First-principles data

LaNiZnGa2 [I-4m2] was studied in optB88-vdW, where its calculated bandgap energy equals 0.00 eV.

Within LDA, CaAgZn2Al [Imm2] (on the lattice of SrAgZn2Al) is found to have a calculated bandgap energy of 0.00 eV.